Computed values

At the harmonic transition-state theory on RPBE//rev-vdW-DF2 level, the reaction CHCHCHC* → CCHCHC* + H* on Al-terminated γ-TiAl(110) shows a log10(k_1/s⁻¹), forward step, T = 200 °C of 7.5, a log10(k_1/s⁻¹), forward step, T = 300 °C of 8.6, a log10(k_1/s⁻¹), forward step, T = 400 °C of 9.3 and a log10(k_rev/s⁻¹) at 300 °C, per site at unit coverages of 5.5.
According to PBEsol + Boltzmann transport, Si-terminated fluorite NiSi2(111) under a thin melt-quenched Si3N4 layer (51 added atoms per nm², averaged over 2 structures, slab cut so its surface layer lies 0.78 Å above the subsurface (Ni) layer, lateral cell area 151 Å²) (remark: the same calculation in r2SCAN missed its lab check on pure metals; a learned potential made the layer) has a surface diffuseness 1 − p (0 = fully specular) of 0.756 and a thickness-normalized surface resistivity contribution, Δρ·t per surface, thick film of 21.41 μΩ cm nm.
At the DFT-r2SCAN level, wurtzite-type Al0.67Sc0.33N with lanthanum substituted on 16.7% of the cation sites ((0001) film, biaxial strain ε = -1%, one quasi-random cation arrangement in an Al24Sc16La8N48 cell) (remark: not checked against measurements) shows a κ_⊥ (static, perpendicular to c, fixed strain) of 13.56 and a clamped static relative permittivity along the c axis of 16.43.
At the r²SCAN+rVV10//rev-vdW-DF2 level, SiHF(a) → SiF(a) + H(a) on the Mo(111) facet (remark: not checked against measurements) shows a surface reaction energy ΔE, each adsorbate in its own cell of -0.28 eV.
According to DFT-r2SCAN, cleavage fracture on (111) planes in RhAl (#221) (stepped cut, 4.21 × 7.29 Å cell) (remark: not checked against measurements) has a relaxed cleavage energy (sum over both faces, most stable structure found in r2SCAN) of 4.82 J/m^2.
At the B2GP-PLYP-D3(BJ)//ωB97X-D3(BJ) level, the gas-phase dissociative electron attachment e⁻ + Si(nPr)(OMe) → Si(nPr) + OCH3⁻ (remark: not checked against measurements) shows a thermodynamic energy threshold E_thr at 0 K of 3.17 eV.
According to rev-vdW-DF2, the Si-terminated NbSi2(10-12) slab with Sb substituted at one Si site 4.1 Å below the surface has a h_Sb above the clean-surface top atomic plane of -4.07 Å, a shift of Sb from its lattice site of 0.06 Å, a shortest Sb–Nb distance of 2.70 Å, a shortest Sb–Si distance of 2.72 Å, a Sb Bader charge of -0.32 e and a maximum displacement of the host atoms of 0.17 Å.
At the r²SCAN+rVV10 level, the ligand transfer Cl* + Hhfac → hfac* + HCl, which hands hfac to a top Mg atom (originally bonded to 5 Cl) on (10-14) surface of MgCl2 (surface area of 1.56 nm² per cell) (remark: this method missed its lab check on barriers; a higher saddle may lie on the way; a lower path may exist; the barrier may be largely the molecule's release from another site; the saddle may be that of another motion) shows an activation energy from the adsorbed state of 0.79 eV, a transition state energy with respect to the separated reactants of -0.09 eV, a reverse barrier from the adsorbed products of 0.14 eV and an effective barrier including desorption, defined as the largest rise from any state to a later state of 0.89 eV.
At the r²SCAN on HSE06 geometries level, Ga-site Cu in GaN (charge -1, spin 1/2, about Cs symmetry, nucleus: Cu with 4 N at 1.96 to 2.05 Å, part of the defect and with the most spin) shows a Voronoi spin population of the atom of 0.612 electrons.
According to r²SCAN+rVV10, the reaction phenol → OPh* + H* (by O-H scission) on bare W(110) (1.13 nm² cell) (remark: this method missed its lab check on barriers) has an activation barrier from the adsorbed state of 0.33 eV and an E_TS relative to the separated reactants of -2.82 eV.
At the LAK on r²SCAN geometries level, an O atom (bonded to 1 In, 1 Ga and 2 Zn; 3.17 Å from the defect) at an O vacancy (charge +2; the missing O was bonded to 2 In and 2 Zn; nearest metals In at 2.0 Å, Zn at 2.3 Å, Zn at 2.3 Å, In at 3.0 Å and Zn at 3.4 Å) in a-In–Ga–Zn–O with cation ratio In:Ga:Zn = 3:1:1 (remark: such values missed their lab check; a learned potential made the glass; includes a lasting rearrangement of the glass) shows a ¹⁷O NMR quadrupolar coupling parameter C_Q of 0.98 MHz.
At the r²SCAN+rVV10 level, a surface Si atom (bonded to 4 Ni and Si, and to O of the adsorbate; level with the adsorbate-free surface's top heavy atom) beside intact adsorbed EtOH on bare NiSi(010), in the setting Pnma, whose b is the shortest axis (coverage 0.89 per nm²) (remark: the thin slab distorts; the surface is metastable, as it has a lower form) shows a smallest bond length d(Si–Ni) of 2.23 Å, a length of the longest silicon–nickel bond of 2.41 Å, an interatomic distance between bonded Si atoms of 2.45 Å and a bond length between surface Si and adsorbate O of 1.85 Å.
According to r²SCAN+rVV10, the etch step (*O)3Si(CH3) + H2O(g) → (*O)2Si(CH3)(OH) + *OH (H2O breaking the Si-O back bond) on amorphous SiO2 surface bearing 4.1 Si-CH3 groups per square nanometer (reacting Si initially has nearest neighbors O at 1.61, 1.64 and 1.66 Å and C at 1.84 Å and loses its bond to the one at 1.66 Å, 1.45 nm² cell) (remark: may include the release of crowding strain; one patch of a glass that a learned potential made; one site of one small amorphous model) has a shift in the cell's outward dipole moment in the adsorbed-product state, referenced to the surface before the step of 0.18 e Å.
According to r²SCAN-D4/SMD//B3LYP-D4 with no outer waters and a literature proton hydration energy, the aqueous half-reaction [Au(H2O)4]³⁺ + 2 e⁻ ⇌ [Au(H2O)2]⁺ + 2 H2O (remark: the same calculation in ωB97M-V/SMD missed its lab check; the method's mean absolute error on like measurements is 0.26 V) has an E⁰ vs. standard hydrogen electrode of 2.05 V.
At the PBEsol ΔSCF on r²SCAN+rVV10 geometries level, a C atom (bonded to 3 H and N; one of 2 alike) of intact adsorbed SiMe3(NMe2) on bare Ge(100), with buckled dimers (p(2×2)) (coverage 0.78 per nm²) (remark: not checked against measurements) shows a shift in carbon 1s binding energy from its value for C bonded to 3 H and one N in N,N-dimethyltrimethylsilylamine vapour of -0.58 eV.
At the LDA on r²SCAN+rVV10 geometries level, the (10-10)-plane 180° domain wall of wz-Al0.833Yb0.167N (IDB* zigzag inversion boundary, a single random decoration of 216 lattice sites) (remark: not checked against measurements) shows a domain-wall energy of 203 mJ/m² and an average domain wall migration barrier per unit area for a one-step advance of a flat wall of 467 mJ/m².
According to HSE06//r²SCAN+rVV10, the reaction HF(g) → HF(surface, split or whole) on initially bare α-Al2O3(0001), after adsorbing 7.3 HF per nm² (1.37 nm² cell) (remark: not checked against measurements; a rebuilt layer, which a real surface needn't reach) has a mean energy of reaction for building up this coverage from zero of -1.85 eV and a mean ΔE_rxn from 5.1 nm⁻² up to this coverage of -1.27 eV.
According to PBEsol + Boltzmann transport with a constant mean free path, TaNiB (#63) (r2SCAN-relaxed structure, c < a < b) (remark: not checked against measurements) has a relative resistivity change in a transverse magnetic field (orbital effect, averaged over three axes, B times mean free path of 100 T nm) of 1.2 %, a relative resistivity change in a transverse magnetic field (orbital effect, averaged over three axes, B times mean free path of 1000 T nm) of 44 %, a longitudinal orbital MR ratio [ρ(B) − ρ(0)]/ρ(0) at Bℓ = 100 T nm, three-axis mean of 0.47 % and a longitudinal orbital MR ratio [ρ(B) − ρ(0)]/ρ(0) at Bℓ = 1000 T nm, three-axis mean of 11 %.
According to DFT-r2SCAN, a Ga atom (bonded to 4 O; 2.48 Å from the defect) at interstitial H (charge +1; as a hydroxyl; nearest metals Ga at 2.5 Å, Zn at 2.5 Å, Zn at 2.9 Å, In at 3.1 Å and In at 3.4 Å) in low-density amorphous InGaZnO4 (5.24 g/cm³) (remark: not checked against measurements; a learned potential made the glass; without the cell's charged background, about 0.2 eV higher per unit of positive charge; with the core hole its sign may differ) has a Ga 1s XPS binding energy shift (initial-state approximation) referenced to the mean of all Ga sites in the defect-free film of -0.27 eV and a defect-induced initial-state shift in the Ga 1s binding energy of the same atom of 0.29 eV.
According to B2GP-PLYP-D3(BJ)//ωB97X-D3(BJ), gaseous NiO2 (name: nickel dioxide) (remark: not checked against measurements; the double hybrid and the other functionals disagree; a ground state's spin is unsure) has an anion vertical detachment energy of 4.21 eV.
At the DFT-PBEsol level, the solute In on the (100) surface of Cu (Fm-3m) (unreconstructed, with the step along [011], on the vicinal (9 -1 1) surface with terraces 11.4 Å wide, one In per 7.6 Å of step, with In in place of a top-layer Cu atom in the terrace's middle) (remark: converged only to about 0.04 eV) shows a work function change relative to the clean surface of -0.06 eV.
According to PBEsol on rescaled r²SCAN geometries, a free-standing 0.71 nm thick (111) film of Al3Sc (Pm-3m) (3 atomic layers, 300 K, current along [10-1]) (remark: not checked against measurements) has a ballistic conductance normalised to width of 3.02 G₀/nm, a ballistic Landauer conductance per cross-sectional area G/A of 0.332 ×10¹⁵ S/m², a specific ballistic conductance (G/A) divided by its bulk value of 0.576 and a σ/σ_bulk (same constant τ) of 0.269.
At the transition-state theory on optB88-vdW//r²SCAN+rVV10 level, the reaction O-H* + TiCl4 → O-TiCl3* + HCl on amorphous HfO2 with 6.7 OH per nm² (1.19 nm² cell, gas at 10 Pa) (remark: not checked against measurements; one patch of a glass that a learned potential made) shows an E_a,des of the gaseous product at 250 °C (Arrhenius) of 0.20 eV and a log10(k_des/s⁻¹) of the gaseous product at 250 °C of 12.6.
At the PBEsol + Landauer transport level, the bcc Mo(110) / Sc-terminated CrB-type ScSi(010) junction (bottom-to-top order, commensurate at 12:6 surface unit cells, ≤1.7% strain, close-packed directions aligned) (remark: the same calculation in r2SCAN missed its lab check on sharp joins of pure metals; an idealized interface) shows an area-specific resistance of 2.91 fΩ m², a mean reflection coefficient for electrons arriving from the bottom Mo layer of 82.3 %, a mean backscattering probability for electrons from the upper ScSi of 38.6 % and an area-normalised Landauer conductance, G/A of 0.2076 ×10¹⁵ S/m².